Relaxed structures from a DFT study of Mg on C's site next to interstitial C in C (Fd-3m)

They can include metastable forms, forms that only their symmetry keeps from distorting, and reference structures, such as a clean host or a free molecule. Many lattices were held, and may come from another functional. Learned potentials proposed many of the starting structures, and made any amorphous part.

A supercell with the defect (96 C and 1 Mg atoms, charge -1, net moment 1 μB), relaxed in r2SCAN:
97
Lattice="-7.1196 3.5598 3.5598 -7.1196 -5.3397 1.7799 0 1.7799 8.8994" pbc="T T T"
C -4.004 -2.225 1.331
C -2.223 -0.441 1.344
C -4.808 0.504 2.066
C -4.893 -3.11 2.221
C -3.14 -1.342 2.237
C -1.343 0.45 2.238
C -5.709 1.355 2.9
C -7.571 -4.004 3.111
C -5.864 -2.2 3.051
C -4.036 -0.363 3.059
C -2.225 1.348 3.11
C -6.415 0.182 3.4
C -5.37 -0.858 3.701
C -10.221 -3.11 3.978
C -6.689 -3.11 4.005
C -8.421 -1.315 3.974
C -3.124 0.464 4.009
C -8.432 2.213 4.041
C -4.914 2.191 3.986
Mg -4.221 -2.027 4.681
C -6.696 0.493 4.662
C -11.117 -2.247 4.873
C -7.55 -2.211 4.898
C -9.325 -0.435 4.886
C -2.217 -0.411 4.923
C -4.012 1.325 4.907
C -5.8 3.103 4.901
C -7.617 1.417 5.076
C -5.78 -0.436 5.195
C -10.238 -1.368 5.748
C -8.454 -3.105 5.782
C -13.795 -1.341 5.791
C -8.493 0.461 5.848
C -1.319 0.48 5.767
C -3.119 2.225 5.786
C -6.675 -1.393 5.897
C -3.031 -1.194 5.885
C -4.829 0.452 5.911
C -6.693 2.284 5.879
C -11.106 -0.48 6.642
C -7.553 -3.983 6.683
C -5.801 -2.285 6.741
C -9.344 -2.233 6.669
C -7.582 -0.465 6.73
C -9.378 1.303 6.7
C -2.211 1.34 6.683
C -5.769 1.359 6.737
C -7.589 3.139 6.727
C -3.93 -0.413 6.758
C -10.166 0.303 7.46
C -6.686 -3.124 7.601
C -8.453 -1.369 7.591
C -12.02 -1.344 7.557
C -4.879 -1.347 7.585
C -6.68 0.441 7.589
C -3.08 0.468 7.62
C -8.488 2.225 7.583
C -4.884 2.239 7.587
C -6.705 4.007 7.574
C -9.36 -0.468 8.426
C -5.775 -0.463 8.449
C -7.584 1.333 8.448
C -7.561 -2.263 8.461
C -11.125 -2.222 8.451
C -12.929 -0.463 8.474
C -3.973 1.348 8.466
C -5.78 3.128 8.451
C -6.682 -1.37 9.316
C -10.244 -1.332 9.335
C -8.494 0.437 9.307
C -4.882 0.436 9.315
C -6.68 2.229 9.312
C -3.086 2.233 9.326
C -8.45 -3.123 9.353
C -12.144 0.34 9.454
C -7.597 -0.495 10.142
C -5.769 1.323 10.141
C -9.337 -2.233 10.218
C -5.785 -2.231 10.235
C -11.145 -0.444 10.225
C -9.362 1.361 10.207
C -7.564 3.128 10.199
C -3.946 3.137 10.16
C -6.74 0.359 10.954
C -11.994 -1.331 11.114
C -8.462 -1.344 11.101
C -10.241 0.456 11.106
C -8.458 2.218 11.079
C -6.668 4.019 11.076
C -7.578 1.263 11.795
C -12.897 -0.438 12.003
C -9.332 -0.433 11.994
C -11.112 1.332 12.021
C -9.308 3.107 12.039
C -7.549 4.879 12.024
C -12.01 0.439 12.907
C -10.22 2.223 12.91

A supercell with the defect (96 C and 1 Mg atoms, charge -1, net moment 1 μB), relaxed in HSE06:
97
Lattice="-7.1196 3.5598 3.5598 -7.1196 -5.3397 1.7799 0 1.7799 8.8994" pbc="T T T"
C -4.004 -2.225 1.331
C -2.224 -0.441 1.344
C -4.809 0.502 2.067
C -4.893 -3.111 2.221
C -3.139 -1.342 2.237
C -1.343 0.45 2.237
C -5.708 1.356 2.901
C -7.572 -4.004 3.111
C -5.865 -2.2 3.051
C -4.036 -0.363 3.059
C -2.226 1.348 3.11
C -6.413 0.18 3.398
C -5.371 -0.858 3.702
C -10.221 -3.11 3.978
C -6.689 -3.11 4.005
C -8.42 -1.315 3.973
C -3.124 0.464 4.008
C -8.433 2.214 4.04
C -4.914 2.191 3.985
Mg -4.216 -2.032 4.689
C -6.694 0.493 4.662
C -11.117 -2.247 4.873
C -7.55 -2.212 4.898
C -9.324 -0.435 4.886
C -2.214 -0.408 4.922
C -4.012 1.325 4.907
C -5.8 3.102 4.901
C -7.619 1.418 5.075
C -5.777 -0.439 5.193
C -10.237 -1.368 5.747
C -8.454 -3.105 5.782
C -13.795 -1.341 5.79
C -8.491 0.461 5.846
C -1.318 0.481 5.768
C -3.119 2.225 5.786
C -6.676 -1.393 5.896
C -3.027 -1.189 5.888
C -4.828 0.453 5.91
C -6.692 2.284 5.878
C -11.108 -0.482 6.639
C -7.553 -3.983 6.683
C -5.804 -2.283 6.744
C -9.344 -2.232 6.67
C -7.582 -0.464 6.728
C -9.376 1.305 6.697
C -2.212 1.341 6.683
C -5.77 1.358 6.736
C -7.59 3.138 6.726
C -3.931 -0.411 6.76
C -10.164 0.302 7.455
C -6.687 -3.124 7.602
C -8.453 -1.369 7.591
C -12.02 -1.344 7.557
C -4.879 -1.347 7.585
C -6.68 0.441 7.588
C -3.08 0.469 7.621
C -8.488 2.225 7.582
C -4.884 2.239 7.587
C -6.706 4.006 7.574
C -9.358 -0.469 8.426
C -5.776 -0.462 8.45
C -7.584 1.334 8.448
C -7.562 -2.262 8.461
C -11.126 -2.222 8.451
C -12.932 -0.465 8.473
C -3.975 1.349 8.467
C -5.781 3.128 8.451
C -6.682 -1.37 9.316
C -10.244 -1.332 9.335
C -8.493 0.437 9.307
C -4.882 0.436 9.316
C -6.68 2.229 9.313
C -3.086 2.233 9.326
C -8.451 -3.123 9.353
C -12.149 0.336 9.458
C -7.597 -0.495 10.143
C -5.77 1.323 10.145
C -9.337 -2.232 10.218
C -5.786 -2.23 10.234
C -11.145 -0.446 10.227
C -9.36 1.36 10.209
C -7.564 3.128 10.2
C -3.946 3.137 10.161
C -6.738 0.36 10.955
C -11.995 -1.332 11.115
C -8.461 -1.344 11.101
C -10.241 0.456 11.106
C -8.458 2.218 11.079
C -6.668 4.019 11.076
C -7.579 1.261 11.797
C -12.897 -0.438 12.003
C -9.332 -0.433 11.994
C -11.112 1.332 12.022
C -9.308 3.107 12.038
C -7.549 4.879 12.024
C -12.01 0.439 12.906
C -10.221 2.223 12.91

A supercell with the defect (96 C and 1 Mg atoms, charge -1, net moment 1 μB), relaxed in PBEsol:
97
Lattice="-7.1196 3.5598 3.5598 -7.1196 -5.3397 1.7799 0 1.7799 8.8994" pbc="T T T"
C -4.004 -2.225 1.331
C -2.224 -0.441 1.345
C -4.809 0.502 2.065
C -4.894 -3.11 2.221
C -3.14 -1.341 2.238
C -1.343 0.45 2.238
C -5.708 1.359 2.901
C -7.571 -4.004 3.111
C -5.863 -2.201 3.051
C -4.036 -0.364 3.06
C -2.226 1.349 3.11
C -6.417 0.181 3.395
C -5.371 -0.858 3.698
C -10.221 -3.11 3.978
C -6.688 -3.11 4.005
C -8.42 -1.314 3.974
C -3.125 0.464 4.008
C -8.433 2.215 4.041
C -4.916 2.189 3.986
Mg -4.217 -2.03 4.684
C -6.699 0.495 4.664
C -11.118 -2.248 4.873
C -7.55 -2.211 4.898
C -9.324 -0.435 4.886
C -2.216 -0.408 4.922
C -4.013 1.324 4.907
C -5.8 3.102 4.901
C -7.619 1.424 5.075
C -5.777 -0.438 5.193
C -10.237 -1.369 5.747
C -8.454 -3.104 5.782
C -13.795 -1.341 5.791
C -8.492 0.458 5.847
C -1.318 0.482 5.768
C -3.119 2.224 5.786
C -6.676 -1.394 5.896
C -3.027 -1.189 5.888
C -4.828 0.454 5.91
C -6.692 2.286 5.879
C -11.109 -0.482 6.639
C -7.553 -3.981 6.683
C -5.799 -2.283 6.741
C -9.344 -2.233 6.67
C -7.581 -0.464 6.729
C -9.378 1.307 6.701
C -2.212 1.341 6.683
C -5.77 1.359 6.736
C -7.591 3.14 6.728
C -3.931 -0.412 6.76
C -10.16 0.297 7.454
C -6.686 -3.124 7.6
C -8.453 -1.37 7.59
C -12.021 -1.345 7.557
C -4.879 -1.347 7.584
C -6.68 0.441 7.588
C -3.079 0.469 7.622
C -8.489 2.225 7.583
C -4.884 2.24 7.588
C -6.706 4.007 7.575
C -9.358 -0.47 8.428
C -5.775 -0.463 8.449
C -7.584 1.334 8.448
C -7.561 -2.263 8.46
C -11.125 -2.222 8.451
C -12.93 -0.464 8.472
C -3.974 1.349 8.467
C -5.78 3.129 8.451
C -6.681 -1.371 9.315
C -10.244 -1.333 9.336
C -8.494 0.437 9.307
C -4.881 0.436 9.316
C -6.681 2.229 9.313
C -3.085 2.233 9.327
C -8.45 -3.123 9.353
C -12.147 0.333 9.458
C -7.598 -0.497 10.141
C -5.77 1.323 10.144
C -9.336 -2.233 10.218
C -5.785 -2.231 10.234
C -11.142 -0.446 10.226
C -9.361 1.359 10.208
C -7.565 3.128 10.2
C -3.945 3.138 10.16
C -6.738 0.359 10.953
C -11.994 -1.331 11.115
C -8.461 -1.344 11.102
C -10.24 0.456 11.107
C -8.46 2.219 11.079
C -6.67 4.02 11.077
C -7.583 1.259 11.796
C -12.896 -0.437 12.003
C -9.332 -0.433 11.994
C -11.111 1.332 12.022
C -9.307 3.107 12.039
C -7.55 4.879 12.024
C -12.01 0.439 12.907
C -10.22 2.223 12.911

A supercell with the defect (96 C and 1 Mg atoms, charge -1, net moment 1 μB), relaxed in RPBE:
97
Lattice="-7.1196 3.5598 3.5598 -7.1196 -5.3397 1.7799 0 1.7799 8.8994" pbc="T T T"
C -4.004 -2.225 1.332
C -2.224 -0.441 1.345
C -4.809 0.503 2.065
C -4.893 -3.11 2.222
C -3.14 -1.341 2.238
C -1.343 0.45 2.238
C -5.708 1.36 2.901
C -7.571 -4.004 3.111
C -5.863 -2.201 3.051
C -4.035 -0.364 3.06
C -2.226 1.348 3.11
C -6.417 0.182 3.396
C -5.371 -0.858 3.698
C -10.221 -3.11 3.979
C -6.687 -3.11 4.005
C -8.42 -1.314 3.974
C -3.125 0.463 4.008
C -8.433 2.215 4.041
C -4.916 2.19 3.986
Mg -4.218 -2.029 4.682
C -6.698 0.495 4.664
C -11.117 -2.247 4.874
C -7.55 -2.211 4.898
C -9.324 -0.436 4.886
C -2.217 -0.409 4.922
C -4.013 1.324 4.907
C -5.8 3.102 4.901
C -7.62 1.423 5.075
C -5.777 -0.439 5.193
C -10.237 -1.369 5.747
C -8.454 -3.105 5.782
C -13.795 -1.341 5.791
C -8.493 0.458 5.847
C -1.319 0.481 5.768
C -3.119 2.225 5.786
C -6.676 -1.394 5.896
C -3.029 -1.193 5.886
C -4.827 0.453 5.91
C -6.692 2.286 5.879
C -11.109 -0.481 6.64
C -7.553 -3.982 6.682
C -5.799 -2.284 6.741
C -9.344 -2.233 6.67
C -7.582 -0.465 6.729
C -9.379 1.306 6.701
C -2.212 1.341 6.683
C -5.77 1.359 6.736
C -7.59 3.14 6.728
C -3.931 -0.413 6.759
C -10.163 0.3 7.457
C -6.686 -3.124 7.6
C -8.453 -1.37 7.591
C -12.021 -1.344 7.557
C -4.878 -1.347 7.584
C -6.68 0.441 7.588
C -3.079 0.469 7.622
C -8.489 2.225 7.583
C -4.884 2.24 7.588
C -6.705 4.007 7.575
C -9.359 -0.469 8.428
C -5.775 -0.463 8.449
C -7.584 1.334 8.448
C -7.561 -2.263 8.46
C -11.125 -2.222 8.451
C -12.929 -0.464 8.473
C -3.974 1.349 8.467
C -5.78 3.129 8.451
C -6.681 -1.371 9.316
C -10.244 -1.333 9.336
C -8.494 0.437 9.307
C -4.881 0.436 9.316
C -6.681 2.229 9.313
C -3.085 2.233 9.326
C -8.45 -3.123 9.353
C -12.144 0.336 9.456
C -7.598 -0.497 10.141
C -5.77 1.323 10.144
C -9.336 -2.232 10.218
C -5.785 -2.231 10.235
C -11.142 -0.445 10.226
C -9.362 1.359 10.207
C -7.565 3.128 10.2
C -3.945 3.138 10.16
C -6.739 0.359 10.953
C -11.994 -1.331 11.115
C -8.461 -1.344 11.102
C -10.24 0.456 11.107
C -8.46 2.219 11.079
C -6.67 4.021 11.077
C -7.584 1.26 11.796
C -12.896 -0.437 12.003
C -9.332 -0.433 11.995
C -11.111 1.332 12.022
C -9.308 3.107 12.039
C -7.55 4.879 12.024
C -12.01 0.439 12.907
C -10.22 2.223 12.911
